Computed values

r2SCAN with HSE06 band edges run on AgInW2O8 (P2/c), Sr on the Ag site (remark: further charges may be stable) finished: N_unpaired (q = +1) = 0.00, N_unpaired (q = 0) = 1
r2SCAN+rVV10 with HSE06 band edges run on pyrite-type MgTe2, Mg vacancy defect (remark: further charges may be stable) finished: N_unpaired (q = 0) = 0.00, N_unpaired (q = -1) = 1, N_unpaired (q = -2) = 0.00
r2SCAN with HSE06 band edges run on Ca2Ge7O16 (P-4b2), N on the O site, Wyckoff position 8i (0.07, 0.86, 0.34) finished: N_unpaired (q = +1) = 0.00, N_unpaired (q = 0) = 1, N_unpaired (q = -1) = 0.00
r2SCAN with HSE06 band edges run on CaPbF6 (Fm-3m), Sb on the Pb site (remark: further charges may be stable) finished: N_unpaired (q = +1) = 0.00, N_unpaired (q = 0) = 1
r2SCAN+rVV10 with HSE06 band edges run on MoTe2 (P-6m2), I on the Te site, 2h site at (1/3, 2/3, 0.08) finished: N_unpaired (q = +1) = 0.00, N_unpaired (q = 0) = 1, N_unpaired (q = -1) = 2
r2SCAN with HSE06 band edges run on LaCuHf2N4 (Cmcm), vanadium on the Hf site finished: N_unpaired (q = +1) = 0.00, N_unpaired (q = 0) = 1
r2SCAN+rVV10 with HSE06 band edges run on CdMoTeO6 (P-421m), interstitial O finished: N_unpaired (q = +2) = 0.00, N_unpaired (q = +1) = 1, N_unpaired (q = 0) = 0.00, N_unpaired (q = -2) = 0.00
r2SCAN+rVV10 with HSE06 band edges run on Sr4BiI5 (C2/m), interstitial Sr (remark: further charges may be stable) finished: N_unpaired (q = +2) = 0.00, N_unpaired (q = +1) = 1
r2SCAN with HSE06 band edges run on ε-Bi2O3 (Pccn), Fe on Bi's site finished: N_unpaired (q = +2) = 3, N_unpaired (q = +1) = 4, N_unpaired (q = 0) = 5, N_unpaired (q = -1) = 4
r2SCAN with HSE06 band edges run on FeGa3 (P42/mnm), Si on Ga's site, site 8j at 0.34 0.34 0.26 finished: N_unpaired (q = +1) = 0.00, N_unpaired (q = 0) = 1
r2SCAN with HSE06 band edges run on ZnInGaO4 (R3m), As on O's site, site 3a at 0 0 0.36 (remark: further charges may be stable) finished: N_unpaired (q = +3) = 0.00, N_unpaired (q = 0) = 1, N_unpaired (q = -1) = 0.00
r2SCAN with HSE06 band edges run on Ag4CdSi2S7 (Cc), S-on-Cd antisite defect (remark: further charges may be stable) finished: N_unpaired (q = 0) = 0.00, N_unpaired (q = -1) = 1, N_unpaired (q = -2) = 0.00